zinc blende AlN with Sc on 27.1% of the cation sites (stress-free, one quasi-random Al35Sc13N48 cell) was studied in r2SCAN+rVV10, where its unit-cell edge length a equals 4.500 Å. Within HSE06, CaCu2Ge2 (space group I4/mmm) (remark: not checked against measurements) is found to have a specific Sharvin conductance, (001) plane of 0.690 ×10¹⁵ S/m², a specific Sharvin conductance, (100) plane of 0.538 ×10¹⁵ S/m², a specific Sharvin conductance, (110) plane of 0.541 ×10¹⁵ S/m², a specific Sharvin conductance, (101) plane of 0.571 ×10¹⁵ S/m², a specific Sharvin conductance, (111) plane of 0.555 ×10¹⁵ S/m² and a ballistic conductance per area, mean over all planes of 0.598 ×10¹⁵ S/m². Within rev-vdW-DF2, Br substituting for one Si atom in the top layer of the Co/Si-terminated CoSi(100) surface (off-site relaxation of Br) (remark: this method missed its lab check on pure metals) is found to have an E_segr from a like site at 4.4 Å depth to this site (negative if exothermic) of -5.01 eV. Within r2SCAN on HSE06 geometries, the B_C-N_C complex in 4H-SiC (space group No. 186) (4H polytype, charge +1, spin 1/2, on the hexagonal site of C and the quasi-cubic site of C, about C1 symmetry, nucleus: Si with 3 C at 1.87 to 1.91 Å and 1 B at 1.98 Å, 1.98 Å from the atom with the most spin) is found to have a N↑ − N↓ in the atom's Voronoi cell of 0.042 electrons.